Simulation summary

[DFT-PBEsol] diamond-cubic Ge [Fd-3m], C on Ge's site next to Sn on Ge's site, at the measured lattice, charge 0, C3v symmetry: average C–Ge bond length (3 bonds of the defect C, 64-site supercell, single k-point) = 2.070 Å